When an O atom (in C8H19N2OW; bonded to H and W, and to Hf of the surface) of the adsorbed product of the step O-W(NtBu)2(NMe2)* + H2O → O-W(NtBu)2(OH)* + HNMe2 (earlier: W(NtBu)2(NMe2)2 binds at O-H and loses NMe2 as HNMe2) on hydroxylated monoclinic HfO2(-111), with 2.3 terminal OH and 2.3 bridging OH per nm² (coverage 0.76 per nm²) is calculated with HSE06 ΔSCF on r²SCAN+rVV10 geometries (remark: not checked against measurements; the product may have lower forms), the core-level O 1s binding-energy shift (relative to O bonded to 2 H in gaseous H2O) is -2.32 eV.
We ran optB88-vdW//rev-vdW-DF2 on the reaction CH3N(CH3)CH2CHN(CH3)CH3* → CH3N(CH3)CH2CH* + N(CH3)2* on Co/Si-terminated CoSi2(110) (remark: not checked against measurements) and found that its reaction energy (each species adsorbed separately) is -0.89 eV.
When an O atom (bonded to 1 In and 2 Zn; 3.01 Å from the defect) at an O vacancy holding one H (charge +1; as H on metal; the missing O was bonded to 1 In, 1 Ga and 2 Zn; nearest metals Ga at 1.8 Å, Zn at 2.0 Å, In at 2.5 Å, Zn at 2.6 Å and Ga at 3.2 Å) in amorphous In-Ga-Zn oxide (In:Ga:Zn = 1:1:4) is calculated with HSE06 on r²SCAN geometries (remark: such values missed their lab check; a learned potential made the glass), the quadrupole coupling C_Q of ¹⁷O is 5.94 MHz.
When a Si vacancy near the interface of nitrided SiO2 on Si(110) (2.7 Å into the Si from interface 1, at a site bonded to 4 Si) is calculated with HSE06 (remark: one site in one model; shallow levels aren't counted; a nearby site is lower; a lower state of another sort isn't counted; the defect moves or rebonds away from this site; includes a wider rearrangement of the stack; its rebonding leaves an atom further out short of a bond), the stable charge with the Fermi level at the VBM of Si is 1 e and the stable charge with the Fermi level at the CBM of Si is 0.00 e.
We ran LAK on r²SCAN geometries on AlAs (F-43m) at a substitutional Zn doping level of 3.4×10²⁰ cm⁻³ (Al-site dopant fraction x = 1.56%) (periodic dopants in charge state q = 0, undoped lattice parameters from r2SCAN, w/o SOC) (remark: not checked against measurements) and found that its band velocity relative to the undoped band's (corrected for the array's band folding, at the Fermi surface) is 0.91, its spectral weight kept by the unfolded band (at the Fermi surface) is 78 %, its share of the band on Zn (at the Fermi surface) is 4.0 % and its share of the band on the replaced atom before doping (at the Fermi surface) is 0.3 %.
We ran ωB97X-D3(BJ) on the exit-channel complex of the gas-phase TaH(CH3O)4 + AlH3 → TaH2(CH3O)3 + AlH2(CH3O) ligand exchange (multiplicity: singlet) and found that its Ta-O distance (bond that the reaction breaks) is 2.16 Å, its Ta-O Mayer bond order (bond that the reaction breaks) is 0.46, its Al-H distance (bond that the reaction breaks) is 3.21 Å, its Al-H Mayer bond order (bond that the reaction breaks) is 0.00, its Ta-H distance (bond that the reaction forms) is 1.78 Å and its Ta-H Mayer bond order (bond that the reaction forms) is 0.98.
We ran HSE06 on the S_Zn defect in zinc-blende ZnS (spin state with total moment 0 μB for defect charge 0 and 1 μB for defect charge -1) (remark: the carrier changes its orbital on the way; one vibration describes it poorly; from an extrapolated curve; such barriers missed their lab check, and real ones can be far lower) and found that its classical capture barrier from the configuration-coordinate curves (electron capture at charge 0) is 0.00 eV.
When the reaction H2* → 2 H* on Al/Rh-terminated RhAl(110) precovered with 8.9 CH3 per nm² (1.01 nm² cell) is calculated with rev-vdW-DF2 (remark: getting through the layer probably has a higher barrier), the H-H distance in the transition state (breaking bond) is 1.20 Å, the magnitude of the transition state's imaginary frequency (rigid slab) is 747 cm-1, the net Bader charge on the adsorbate in the transition state is -0.11 e and the zero-point correction to the forward barrier is 0.04 eV.
When La-substituted polar orthorhombic HfO2 with La on 6.25% of cation sites and 1.56% of the O sites vacant to compensate it ((001) film, biaxial strain ε = -2%, one Hf30La2O63 quasirandom cell, lowest-lying unconstrained +P to −P path found, 32 f.u.) is calculated with HSE06 on r²SCAN+rVV10 geometries (remark: not checked against measurements), the switching barrier is 31.2 meV per formula unit.
When the reaction PH2* → PH* + H* on Cu(111) is calculated with harmonic transition-state theory on RPBE//rev-vdW-DF2, the log10 of the forward rate constant in s⁻¹ (200 °C) is 7.0, the log10 of the forward rate constant in s⁻¹ (300 °C) is 8.0, the log10 of the forward rate constant in s⁻¹ (400 °C) is 8.7 and the log10 of the backward rate constant in s⁻¹ (300 °C, per site at unit coverages) is 8.2.
We ran optB88-vdW//rev-vdW-DF2 on the reaction AlH3(N(CH3)3)* → AlH2(N(CH3)3)* + H* on Al/Ir-terminated IrAl(110) precovered with 15.6 Ir per nm² (lateral cell area: 1.02 nm²) (remark: the same calculation in rev-vdW-DF2 missed its lab check on clean surfaces' barriers; a bond is so stretched that an adsorbate may be little more than its pieces; an adsorbed state may be short-lived; it may split as it lands) and found that its activation barrier from the adsorbed reactant is 0.09 eV.
We ran ωB97X-D3(BJ) on the protonolysis reaction In(NH2)Cl2(g) + NH3(g) → In(NH2)2Cl(g) + HCl(g) and found that its In-N distance (new bond in the first product) is 2.00 Å, its In-N Mayer bond order (new bond in the first product) is 1.11, its Hirshfeld charge on the In in the first product is 0.69 e, its H-Cl distance (new bond in the second product) is 1.28 Å and its H-Cl Mayer bond order (new bond in the second product) is 0.99.
We ran r2SCAN on Si on Y's site in cubic Y2O3 [Ia-3] (on the Y site with 6 O neighbours at a mean 2.28 Å, net spin 0 μB at charge +1 and 1 μB at charge 0) (remark: one charge is never the lowest (negative U); this method missed its lab check) and found that its transition level above valence band (+1/0) is 4.15 eV and its transition level below conduction band (+1/0) is 0.52 eV.
We ran HSE06-D3(BJ) on the band of the antisymmetric deformation of CH3 bonded to N (mixed with the antisymmetric deformation of CH3 bonded to Si; 4 modes per cell) at the reacting site after the step SiMe3(NMe2) → SiMe3* + NMe2* on bare (100) facet of MgO (A_cell = 1.4 nm²) (remark: such values missed their lab check in r2SCAN+rVV10; the product may have lower forms) and found that its harmonic wavenumber (intensity-weighted mean) is 1502 cm-1.
When diffusion of the interstitial Cu in bulk WC-type TaN is calculated with RPBE (remark: not checked against measurements; a path might leave an antisite behind), the migration barrier is 3.78 eV.
When gaseous Pt(vtms)(CO)2⁻ (doublet, anion of: dicarbonyl(vinyltrimethylsilane)platinum) is calculated with ωB97X-D3(BJ), the zero-point energy is 4.624 eV.
We ran PBEsol on polar orthorhombic (Pca21) Hf0.5Zr0.5O2 with Mg on 3.12% of the cation sites and compensating vacancies on 1.56% of the O sites (clamped to the polar phase's (001) plane at +3% biaxial strain, in its own lowest orientation, one quasi-random Zr16Hf15MgO63 cell) (remark: not checked against measurements) and found that its energy relative to the polar Pca21 film is -22.6 meV per formula unit.
We ran LAK on r²SCAN geometries on an O atom (bonded to 4 In at 2.13 to 2.21 Å) in glassy In2O3 (defect-free quenched configuration #7) (remark: such values missed their lab check; a learned potential made the glass) and found that its quadrupole coupling C_Q of ¹⁷O is -1.22 MHz.
When a nearest-neighbor Li_i–N_O pair in ZnO (charge +1, spin 1/2, about Cs symmetry, nucleus: Li with 3 O at 1.92 to 1.94 Å and 6 Zn at 2.38 to 2.48 Å, part of the defect, 2.45 Å from the atom with the most spin) is calculated with DD-PBE0 on HSE06 geometries, the isotropic ⁷Li hyperfine coupling a is -1.88 MHz, the axial ⁷Li hyperfine coupling b (A∥ = a + 2b) is 1.50 MHz, the quadrupole coupling eQVzz/h of ⁷Li is -0.16 MHz and the net spin on the atom (in its Voronoi cell) is 0.001 electrons.
When interstitial F next to interstitial H in wurtzite GaN [P63mc] (net spin 1 μB at charge +1 and 0 μB at charge 0, in a metastable form at charge 0) is calculated with r2SCAN (remark: the same atoms are lower as another defect; one charge would lose its carrier to a band; such values missed their lab check), the effective phonon energy (charge +1, along the +1/0 configuration coordinate) is 36 meV, the relaxation energy (charge 0, from the geometry of charge +1) is 2.04 eV, the Huang Rhys factor (charge 0, from the geometry of charge +1) is 41, the effective phonon energy (charge 0, along the +1/0 configuration coordinate) is 49 meV and the emission width at 0 K (electron capture at charge +1) is 0.36 eV.
When the band of the bend of OH bonded to Si (mixed with the Si-O stretch of OH bonded to Si; motion of the slab's own bonds; one mode per cell) at the reacting site before the step O-H* + Hf(MeCp)2Me(OMe) → O-Hf(MeCp)2Me* + MeOH on (101)-oriented alpha-cristobalite SiO2 with 4.9 Q3 Si-OH surface sites per nm² (A_cell = 1.6 nm²) is calculated with r²SCAN+rVV10 (remark: such values missed their lab check in r2SCAN+rVV10), the harmonic wavenumber is 979 cm-1.
We ran PBEsol on r²SCAN geometries on La_Ti in a-TiSi (site average) (remark: not checked against measurements; a learned potential made the glass) and found that its substitution energy (against bulk La and bulk Ti) is 1.48 eV.
We ran r²SCAN+rVV10//rev-vdW-DF2 on gaseous AlC12H26NO3 in the saturated vapor over solid Al2(C11H23NO3)2(Me)2 (C11H23NO3 has SMILES COCCN(CC(C)(C)[O-])CC(C)(C)[O-]) (molecular solid crystallizing in P-1, primitive cell containing 1 formula unit) (remark: the same calculation in rev-vdW-DF2 missed its lab check on differences between like compounds; melting and decomposition are ignored) and found that its mole fraction (at the temperature where the vapor pressure is 1 Torr) is 0.014.
When the S_O defect in HfZrO4 [#7] (O position, neighbour shell 2 Hf + 1 Zr averaging 2.11 Å, spin moment 0 μB at q = +2, 1 μB at q = +1, metastable at q = +1) is calculated with DD-r²SCAN (remark: a lower electronic state was found; one charge is never the lowest (negative U); the carrier changes its orbital on the way; one vibration describes it poorly; such barriers missed their lab check, and real ones can be far lower), the Marcus capture barrier (electron capture at charge +2) is 0.07 eV.